{"compound": "bare Ru(10-10)", "system": "reaction HfCl4 → HfCl3* + Cl*, 0.92 nm² cell, gas at 10 Pa", "method": "transition-state theory on rev-vdW-DF2//r²SCAN+rVV10", "remark": "this method missed its lab check on sticking probabilities; its electronic state is in doubt; r2SCAN+rVV10's magnetism here may be an artefact; the product can fall back, so it assumes a further step that takes 1 s", "log10 of the net rate per site in s⁻¹ at 150 °C, ignoring competing reactions": -1.2, "log10 of the net rate per site in s⁻¹ at 250 °C, ignoring competing reactions": -0.8, "log10 of the net rate per site in s⁻¹ at 350 °C, ignoring competing reactions": -0.6, "log10 of the net rate per site in s⁻¹ at 450 °C, ignoring competing reactions": -0.4}
{"compound": "Ge-I", "system": "Li_{Ge}, charge -3, Li relaxed off the site, like an interstitial beside a vacancy, no free-carrier scattering, 1e20 defects/cm³", "method": "r²SCAN + T-matrix and Boltzmann transport", "remark": "this method missed its lab check on dopants that give free carriers; rough, as its electronic state depends on the k-points; rough, as an atom is too loosely held to be harmonic; sensitive to a small gap between the defect's levels", "average phonon-defect scattering rate at 0.5 THz due to the mass difference only [ns⁻¹]": 0.0086, "average phonon-defect scattering rate at 1 THz due to the mass difference only [ns⁻¹]": 0.14, "average phonon-defect scattering rate at 1.5 THz due to the mass difference only [ns⁻¹]": 0.77, "average phonon-defect scattering rate at 2 THz due to the mass difference only [ns⁻¹]": 4.4, "average phonon-defect scattering rate at 3 THz due to the mass difference only [ns⁻¹]": 29, "average phonon-defect scattering rate at 4 THz due to the mass difference only [ns⁻¹]": 45}
{"compound": "diamond cubic Si", "space_group": "No. 227", "system": "C_{Si}–Te_{Si} complex, charge 0, C3v symmetry, local vibrational mode: the only one, 2-fold degenerate", "method": "r2SCAN", "change in harmonic wavenumber when the defect's carbon-12 atom is replaced by carbon-13 [cm-1]": -24.5}
{"compound": "gaseous ReOCl3", "system": "name: trichlorooxorhenium", "method": "binary-encounter-Bethe (BEB) theory on Hartree-Fock orbitals with an ωB97M-V threshold", "remark": "not checked against measurements; Hartree-Fock's electronic state may differ from DFT's", "electron-impact ionization rate constant (Maxwellian EEDF, T_e = 2 eV) [m³/s]": 2.4e-16, "electron-impact ionization rate constant (Maxwellian EEDF, T_e = 3 eV) [m³/s]": 2.1e-15, "electron-impact ionization rate constant (Maxwellian EEDF, T_e = 5 eV) [m³/s]": 1.5e-14, "electron-impact ionization rate constant (Maxwellian EEDF, T_e = 10 eV) [m³/s]": 8.7e-14}
{"compound": "clean RuAl(110)", "system": "surface Al atom (bonded to 6 Ru and 2 Al, and to W of the adsorbate; 0.3 Å below the adsorbate-free surface's top heavy atom) beside intact adsorbed WCl5, coverage 1.00 per nm²", "method": "r²SCAN ΔSCF on r²SCAN+rVV10 geometries", "remark": "its lab check passed, but had no case like this; at best metastable, as a reacted form is lower", "Al 2p3/2 XPS shift due to initial-state effects, measured from the substrate's own peak [eV]": -0.12}
{"compound": "Ir(111)-(2×2)-O (θ = 1/4, fcc sites)", "system": "O atom (in C4O4W; bonded to C; O-C 1.17 Å) of reacted W(CO)6 (split into C4O4W (on Ir and O) and 2 × CO (on Ir)), coverage 0.98 per nm²", "method": "r²SCAN on r²SCAN+rVV10 geometries", "remark": "other products may be lower", "Q_Bader of O (ground state) [e]": -1.11, "Q_Bader of O (final state, incl. core-hole charge) [e]": -0.72, "ΔN_Bader of the adsorbate (core-hole state minus ground state, overestimates charge transfer)": 0.87}
{"compound": "first transition state in the aqueous cleavage of the Si-Si bond of Si(SiH3)F2-SiH3 (a cluster model of silicon) by water (helped by ethylenediamine)", "system": "3 further explicit waters, etchant at 1 mol/L, associative path; at this point: Si-O forms and H transfer", "method": "ωB97M-V/SMD//B3LYP-D4", "Wiberg bond index (WBI) for the Si-Si bond to the departing group": 0.92, "IAO net charge q(Si) of the central atom [e]": 1.18, "charge of the departing Si atom in the intrinsic atomic orbital basis [e]": 0.30, "bond order (Wiberg) of the nascent Si–O bond": 0.42}
{"compound": "monoclinic (P21/c) Hf0.5Zr0.5O2 with Al on 6.25% of the cation sites and compensating vacancies on 1.56% of the O sites", "system": "clamped to the polar phase's (001) plane at -2% biaxial strain, in its own lowest orientation, one quasi-random Hf15Zr15Al2O63 cell", "method": "PBEsol", "remark": "not checked against measurements", "shortest pseudocubic lattice parameter [angstrom]": 4.914, "intermediate pseudocubic lattice constant [angstrom]": 5.126, "max(a_pc, b_pc, c_pc) [angstrom]": 5.342}
{"compound": "the gas-phase reaction Nb(OEt)5 + H2O → Nb(OH)(OEt)4 + EtOH", "method": "PBE0-D3(BJ)", "remark": "not checked against measurements", "reaction enthalpy ΔH_r at T = 298 K [kJ/mol]": 8.7, "ΔrS(298 K, 1 bar) [J/(mol K)]": 28}
{"compound": "W (110), bare", "system": "reaction Mo(NMe2)4 → C8H23MoN4* + H* (by C-H scission; Mo(NMe2)4 = tetrakis(dimethylamido)molybdenum) at a full inhibitor layer of bis(dimethylamino)dimethylsilane (bound by SiMe2(NMe2)2 → SiC4H12N* + C2H6N*; 1.3 per nm²), 1.48 nm² cell", "method": "optB88-vdW//r²SCAN+rVV10", "remark": "not checked against measurements", "ΔE‡ relative to the separated reactants [eV]": 0.96, "activation energy E_a referenced to the adsorbed state [eV]": 1.80, "ΔE_TS = E_TS(with inhibitor) − E_TS(without inhibitor), best site on each surface [eV]": 4.60, "reaction energy from the separated reactants to the adsorbed products [eV]": 0.22}
{"compound": "gas-phase dissociative electron attachment e⁻ + TeMe(SMe) → Te(SMe) + CH3⁻", "method": "B2GP-PLYP-D3(BJ)//ωB97X-D3(BJ)", "remark": "not checked against measurements", "thermochemical threshold E_th(0 K) [eV]": 2.12}
{"compound": "hydroxylated (111) surface of bixbyite-type In₂O₃ with a bridging OH coverage of 3.4 nm⁻²", "system": "C atom (in C9H24HfN3; bonded to 3 H and N; C-N 1.46 Å; one of 2 alike) of the adsorbed product of the step O-H* + Hf(NEtMe)4 → O-Hf(NEtMe)3* + HNEtMe, coverage 0.56 per nm²", "method": "HSE06 ΔSCF on r²SCAN+rVV10 geometries", "remark": "not checked against measurements; the product may have lower forms", "carbon 1s core-level shift (CLS) from the C site with 3 H and one N as nearest neighbours in an isolated Hf(NEtMe)4 molecule [eV]": -1.03}
{"compound": "a-InGaZnO (In:Ga:Zn = 4:2:3)", "system": "In atom (bonded to 6 O; to 5 O without the defect; 3.93 Å from the defect) at interstitial H (charge -1; as H on metal; nearest metals In at 1.9 Å, In at 1.9 Å, Zn at 3.5 Å, Zn at 3.5 Å and In at 3.6 Å)", "method": "r2SCAN", "remark": "not checked against measurements; a learned potential made the glass; usually not the lowest form at this charge; includes a lasting rearrangement of the glass; without the cell's charged background, about 0.2 eV higher per unit of positive charge; with the core hole its sign may differ", "initial-state In 1s core-level binding energy shift relative to the In average in the defect-free film [eV]": -0.46, "ΔE_B(In 1s, initial state) with respect to the same site in the defect-free cell [eV]": -0.65}
{"compound": "CH3F adsorbed on bare Mo(110)", "system": "coverage 0.89 per nm², intact", "method": "rev-vdW-DF2", "remark": "the same calculation in r2SCAN+rVV10 missed its lab check", "adsorption energy, defined as E(adsorbate/surface) − E(surface) − E(free adsorbate) [eV]": -0.34}
{"compound": "interstitial O at the coincidence interface of Al3Sc(111) with Ti-terminated TiN(111)", "system": "one solute atom per 0.87 nm², matched at 1:4 surface cells, rotated by 0°, TiN strained by -3.4% and -3.4%", "method": "PBEsol", "remark": "the same calculation in r2SCAN missed its lab check; an idealized interface, with no sites tried inside the TiN; the conductor would break within itself first", "effect of solute on work of separation, per solute atom, Rice-Wang (positive = cohesion-enhancing, negative = embrittling), Al₃Sc-side fracture surface carrying the solute [eV]": -1.15}
{"compound": "BN", "space_group": "F-43m", "system": "Na on B's site", "method": "r²SCAN with HSE06 band edges + a polaron self-interaction correction", "remark": "such peaks were too low in GaN", "vertical emission energy for radiative electron capture by the -1 state [eV]": 2.31}